Computed values

Calculations on Sc7O8 (space group Fm-3m) (spin-orbit: if heavy) with r2SCAN yield a r2SCAN electron-phonon resistivity at 300 K in the lowest-resistivity direction, including any SOC correction of 33.54 μΩ cm, a r2SCAN electrical resistivity anisotropy ratio (max/min, including any SOC correction) of 1.00, an electrical resistivity due to phonon scattering at 77 K in the Ziman approximation, using r2SCAN with any correction for spin-orbit interaction of 2.45 μΩ cm, a temperature coefficient of the phonon-limited resistivity at 300 K (r2SCAN, with any spin-orbit correction) of 0.423 % per K, a r2SCAN Drude scattering time τ of electrons at 300 K, including any SOC correction of 6.8 fs and a r²SCAN intraband plasma frequency with spin-orbit coupling correction, if any of 4.63 eV.
With r2SCAN, we obtain for Ca7YPd8 (space group Pmm2) a r2SCAN electron-phonon resistivity at 300 K in the lowest-resistivity direction, including any SOC correction of 8.11 μΩ cm.